Calculated properties

According to TASK, a regular Si-Si bond with added 2 H near the interface of SiO2 on Si(001) (model 2) (d_int = 1.9 Å (in Si, from interface #1)) (remark: one site in one model; a metastable level in HSE06; the same calculation in HSE06 missed its lab check) has an ε(+2/+1) − E_VBM, Si of 0.08 eV.